DFT-r2SCAN predicts that BaAlSn (P-6m2) has a bulk modulus of 41 GPa.